With r2SCAN, we obtain for Al substituting for Si at the (211) twin boundary in C11b WSi2 (one solute atom per 0.85 nm²) (remark: not checked against measurements) an E_seg^FS (substitutional in bulk WSi2 → as-cleaved surface site, negative = bound) of 0.21 eV.

Calculations on titanium substituted on an Si site at the coincidence interface of tetragonal WSi2(110) with Si-terminated 3C-polytype SiC(111) (one solute atom per 0.71 nm², matched at 4:9 surface cells, rotated by 0.2°, SiC strained by -1.7% and -2.5%) with r2SCAN (remark: not checked against measurements; an idealized interface, with no sites tried inside the SiC; includes a transfer of charge that parted faces wouldn't have) yield an E_seg at the SiC fracture surface vs. a bulk WSi2 substitutional site (negative = bound) of 0.08 eV.